Calculated properties

r2SCAN+rVV10 run on TlAg2TeBr8 (P2/m) finished: Ag–Br nearest-neighbor distance = 2.73 Å, Te–Br nearest-neighbor distance = 2.74 Å, Tl–Br nearest-neighbor distance = 2.84 Å
DFT (r2SCAN) run on YAu2Al3 (P6/mmm) finished: Au–Al nearest-neighbor distance = 2.66 Å, Y–Au nearest-neighbor distance = 3.17 Å
r2SCAN+rVV10 run on Ba2Zn3Bi4 (Cmce) finished: Zn–Bi nearest-neighbor distance = 2.79 Å, Ba–Bi nearest-neighbor distance = 3.50 Å
r2SCAN+rVV10 run on BiICl4 (C2/c) finished: I–Cl nearest-neighbor distance = 2.57 Å, Bi–Cl nearest-neighbor distance = 2.64 Å
r2SCAN+rVV10 run on BaCd2SbAs (P3m1) finished: Cd–As nearest-neighbor distance = 2.81 Å, Cd–Sb nearest-neighbor distance = 2.84 Å, Ba–As nearest-neighbor distance = 3.32 Å
r2SCAN+U run on Tl2InNpI6 (R3) finished: Np–I nearest-neighbor distance = 3.13 Å, In–I nearest-neighbor distance = 3.42 Å, Tl–I nearest-neighbor distance = 3.51 Å
DFT (r2SCAN) run on Sr3SeO6 (Cc) finished: Se–O nearest-neighbor distance = 1.76 Å, Sr–O nearest-neighbor distance = 2.32 Å
DFT (r2SCAN) run on Na2SiN2 (Pbcn) finished: Si–N nearest-neighbor distance = 1.76 Å, Na–N nearest-neighbor distance = 2.38 Å